ordered ZrIn<sub>0.5</sub>Al<sub>0.5</sub> in P4/mmm, #123; r2SCAN (remark: without LO-TO splitting); top optical phonon: 306 cm-1
GaV<sub>4</sub>C<sub>2</sub>P in P-6m2, #187; r2SCAN; volume: 11 Å³/atom